With transition-state theory on rev-vdW-DF2//r2SCAN+rVV10, we obtain for the reaction O-H* + Ta(NMe2)5 → O-Ta(NMe2)4* + HNMe2 (Ta(NMe2)5 = pentakis(dimethylamido)tantalum) on a-SiO2 (4.1 OH/nm²) (1.45 nm² cell, gas at 10 Pa) (remark: this method missed its lab check on sticking probabilities; a lower path may exist; one patch of a glass that a learned potential made; the slab has a lower form) a log10 of the net rate per site in s⁻¹, ignoring competing reactions (150 °C) of 4.1, a log10 of the net rate per site in s⁻¹, ignoring competing reactions (250 °C) of 4.1, a log10 of the net rate per site in s⁻¹, ignoring competing reactions (350 °C) of 4.0 and a log10 of the net rate per site in s⁻¹, ignoring competing reactions (450 °C) of 3.9.
Calculations on the reaction N-H* + Hf(OtBu)4 → N-Hf(OtBu)3* + tBuOH (Hf(OtBu)4 = tetrakis(tert-butoxo)hafnium) at a full inhibitor layer of acetic acid (bound by AcOH + NH2* → C2H3O2* + NH3; 4.3 per nm²), less one molecule per cell, on amorphous Si3N4 surface with 4.3 NH2 nm⁻² and 4.3 NH nm⁻² (1.16 nm² cell, gas at 10 Pa) with transition-state theory on rev-vdW-DF2//r2SCAN+rVV10 (remark: not checked against measurements; crowded by its periodic images; its edge-sharing tetrahedra may be unusually reactive; one patch of a glass that a learned potential made; the slab has a lower form; with estimated vibrations) yield a log10 of the net rate per site in s⁻¹, ignoring competing reactions (150 °C) of -23.9, a log10 of the net rate per site in s⁻¹, ignoring competing reactions (250 °C) of -20.8 and a log10 of the net rate per site in s⁻¹, ignoring competing reactions (350 °C) of -18.7.
With transition-state theory on rev-vdW-DF2//r2SCAN+rVV10, we obtain for the reaction C6H17N2Si* + H2 → SiMe2(NMe2)2 + H* at a full inhibitor layer of bis(dimethylamino)dimethylsilane (bound by SiMe2(NMe2)2 → SiC6H17N2* + ½ H2; 1.9 per nm²) on Ru (0001), bare (1.57 nm² cell, gas at 10 Pa) (remark: r2SCAN+rVV10 missed its lab check on layers' densities and losses; the loss may only thin the layer; the reference surface relaxed to a lower form) a log10 of the net rate per site in s⁻¹, ignoring competing reactions (150 °C) of -0.9, a log10 of the net rate per site in s⁻¹, ignoring competing reactions (250 °C) of -0.1, a log10 of the net rate per site in s⁻¹, ignoring competing reactions (350 °C) of 0.4 and a log10 of the net rate per site in s⁻¹, ignoring competing reactions (450 °C) of 0.9.